Calculated properties

the H-capped Ge(100)-(2×1) dimer surface, one H per dimer atom, after F substitution of 4.7 H per square nanometre (1.28 nm² cell) was studied in r2SCAN+rVV10, where its avg. Bader partial charge prior to modification, surface Ge binding 1 added F equals 0.31 e, its average Bader charge on surface Ge atoms with 1 added F, after surface modification equals 0.70 e, its mean interatomic distance, prior to modification, along the Ge–Ge back bonds that stay intact, for surface Ge binding 1 added F equals 2.463 Å and its mean Ge–Ge back-bond length after modification, intact back bonds of surface Ge bonded to 1 added F equals 2.468 Å.
a bilayer of GaSe-type Ga2SSe (S-Ga-Ga-Se from the bottom) on ZrS2 in AbC CbbC stacking (sites lettered from the bottom, anions in capitals, strained to a common lattice) was studied in HSE06-D3(BJ) on r2SCAN+rVV10 geometries (remark: not checked against measurements; sensitive to the layer spacing, which this method didn't relax), where its energy relative to AbC AccA stacking equals 101.97 meV per unit cell.
Within LDA on PBEsol geometries, Co₃₅Al₆₅ (amorphous) (melt-quenched, begun with parallel moments) (remark: a learned potential made the glass) is found to have a density of states at the Fermi level of 0.50 states/(eV atom).
The V(O)–W(Hf) center in ZrHfO₄ in Pc (polar orthorhombic phase, Hf and Zr in alternate (001) planes, charge +3, spin 1/2, on the O site with 2 Hf and 2 Zr at a mean 2.19 Å, about C1 symmetry, nucleus: Zr with 7 O at 2.03 to 2.32 Å, 3.4 Å from the atom with the most spin) was studied in PBEsol on HSE06 geometries (remark: hardly checked against measurements for such a metal; the isotropic part lacks core polarization), where its ⁹¹Zr anisotropic hyperfine coupling constant b (A∥ = a + 2b) equals -1.61 MHz.
An O atom (bonded to C, and to 2 Zn of the surface) of intact adsorbed hexafluoroacetylacetone (enol) on hydroxylated wurtzite ZnO(0001) (5.6 bridging OH/nm²) (coverage 0.92 per nm²) was studied in PBEsol ΔSCF on r2SCAN+rVV10 geometries (remark: not checked against measurements; the slab has an unscreened polarization field; a bond of the surface opens), where its O 1s CLBE shift referenced to the O bonded to C in the free Hhfac molecule equals -4.33 eV.
Within harmonic transition-state theory on rev-vdW-DF2, the reaction NbBr5* → NbBr4* + Br* on Si-terminated NbSi2(10-12) precovered with 9.8 H per nm² (1.53 nm² cell) (remark: this method missed its lab check on clean surfaces' barriers; the surface itself rearranges; the layer rearranges into a higher form than its reference, and a lower one may exist; may be too fast, as any rise to the separated fragments isn't counted) is found to have a log10 of the reactive sticking probability at 300 °C, assuming no blocking by the layer of 0.0.
An O atom (bonded to 1 H at 0.96 Å and 3 Hf at 2.18 to 2.25 Å; bonded to the added H; 5.9 Å into the monoclinic HfO2 from the interface) at interstitial H (charge +1; 5.6 Å into the monoclinic HfO2 from the interface) in a stack of m-HfO₂(001) on a-SiO₂ was studied in r2SCAN ΔSCF on HSE06 geometries (remark: atoms' shifts narrowly missed their lab check; one small model of the interface), where its ΔBE (O 1s, same atom, with defect minus without) equals 2.55 eV.
Within r2SCAN on HSE06 geometries, B on Si's site next to interstitial F in zinc-blende SiGe in F-43m (an ordered alloy, charge -1, spin 1/2, about C3v symmetry, nucleus: Si with 4 Ge at 2.40 to 2.41 Å, 3.83 Å from the atom with the most spin, mean of 3 alike) (remark: this charge is never the stable one; probably depends on the cell's size) is found to have a spin-up minus spin-down electron count in the atom's Voronoi cell of 0.006 electrons.
The Clᵢ defect in Nb₂N in P-31m (most stable site, Cl takes a site of N and pushes that atom out, Cl next to 6 Nb and 1 N, host N displaced off the lattice sites) was studied in DFT (r2SCAN) (remark: rough, from a coarse k-mesh), where its V_rel equals 14.6 Å³.
The reaction Si-O + NH3 → Si-NH2 + H-O of one molecule with one Si-O bond in amorphous La2Si2O7 (at one 1.64 Å bond picked for a low product, with the attacked Si bonded to 4 O, and the leaving O to 1 Si and 2 La at angles of 86° and 165° to the bond, before the molecule comes) was studied in r2SCAN+rVV10 (remark: a learned potential made the glass), where its atoms-in-molecules (AIM) charge on the Si undergoing attack equals 3.21 e and its Bader charge on the leaving O atom equals -1.55 e.
Within DFT (PBEsol), the band of the symmetric C-H stretch of CH3 bonded to C (one mode per cell) at the reacting site after the step O-H* + Ru(EtCp)(dmpd) → O-Ru(EtCp)* + Hdmpd (dmpd = 2,4-dimethylpentadienyl) on hydroxylated (-111)-oriented monoclinic HfO₂ surface with 2.3 × 10¹⁴ terminal and 2.3 × 10¹⁴ bridging OH per cm² (1.3 nm² cell) (remark: such values missed their lab check in r2SCAN+rVV10; the product may have lower forms) is found to have a band position (harmonic approximation) of 2938 cm-1.
The reaction O-Ti(OtBu)3* + H2O → O-Ti(OH)(OtBu)2* + tBuOH (co-reactant's ligand exchange; following O-H* + Ti(OtBu)4 → O-Ti(OtBu)3* + tBuOH; the grafted Ti is bonded to one O and one OH of the surface) on hydroxylated anatase TiO2(001), with 4.7 terminal OH per nm² (1.28 nm² cell) was studied in ωB97M-V//r2SCAN+rVV10 (remark: not checked against measurements), where its E_ads before reaction (negative = bound) equals -0.60 eV, its reaction energy ΔE, separated reactants → separated products equals 0.47 eV, its reaction energy ΔE, separated reactants → separated products, at the most favorable site found equals 0.05 eV, its energy change from separated reactants to products still adsorbed on the surface equals -0.21 eV and its energy required to desorb the gaseous product equals 0.69 eV.
Within RPBE on r2SCAN geometries, the Sb(N) defect in NbN in P-6m2 (rich limits set by the pure elements or spontaneous vacancies, ignoring other compounds) (remark: not checked against measurements) is found to have a Sb impurity formation energy in the Nb-rich limit, referenced to bulk Sb of 7.32 eV and a Sb impurity formation energy in the N-rich limit, referenced to bulk Sb of 9.23 eV.
Within ωB97M(2) with measured sublimation enthalpies, the reaction Mo(N(CH3)2)4(g) + 32/13 BH3(g) → Mo(s) + 32/13 BH2N(CH3)2(g) + 8/13 HN(CH3)2(g) + 6/13 N2(g) + 24/13 CH4(g) (remark: the same calculation in ωB97M-V missed its lab check) is found to have an enthalpy of reaction at 298 K of -7.28 eV.
Within harmonic transition-state theory on r2SCAN+rVV10//rev-vdW-DF2, the reaction CH2CNCCH* → CHCN* + CH2C* on Co/Si-terminated CoSi2(110) (remark: the same calculation in rev-vdW-DF2 missed its lab check on barriers; the barrier may be far too high, as the path may not begin at the reactant's lowest pose) is found to have a log10 of the forward rate constant in s⁻¹ at 200 °C of -2.7, a log10 of the forward rate constant in s⁻¹ at 300 °C of 0.3, a log10 of the forward rate constant in s⁻¹ at 400 °C of 2.3, a log10 of the reverse reaction rate per site in s⁻¹ at unit coverages and 300 °C of 1.8 and a log10 of the reactive sticking probability at 300 °C of 0.0.
Within harmonic transition-state theory on optB88-vdW//rev-vdW-DF2, the dissociation of adsorbed IrCl₃ into adsorbed IrCl₂ and Cl on Si-precovered Ir(111) (7.8 Si atoms per nm²) (1.03 nm² cell) (remark: the same calculation in rev-vdW-DF2 missed its lab check on clean surfaces' barriers; the surface itself rearranges; may be too fast, as any rise to the separated fragments isn't counted) is found to have a log10 of the reactive sticking probability at 300 °C of 0.0.